Within HSE06, the Mg_Si-P_Si associate in β-Si3N4 (charge 0, spin 1/2, about C1 symmetry, nucleus: Si with 4 N at 1.72 to 1.74 Å, 1.74 Å from the atom with the most spin, mean of 2 alike) (remark: the isotropic part lacks core polarization) is found to have a weakest principal silicon-29 hyperfine coupling of 28.1 MHz, an intermediate-magnitude principal value of the ²⁹Si hyperfine tensor of 28.4 MHz and a ²⁹Si A-tensor eigenvalue of greatest magnitude of 29.2 MHz.
Within HSE06, Se on Si's site next to interstitial O in diamond cubic Si (Fd-3m) (charge +1, spin 1/2, about Cs symmetry, nucleus: Si with 3 Si at 2.34 Å and 1 Se at 2.43 Å, 4.22 Å from the atom with the most spin) (remark: probably depends on the cell's size; the isotropic part lacks core polarization) is found to have a weakest principal silicon-29 hyperfine coupling of 1.31 MHz, an intermediate-magnitude principal value of the ²⁹Si hyperfine tensor of 1.61 MHz and a ²⁹Si A-tensor eigenvalue of greatest magnitude of -19.8 MHz.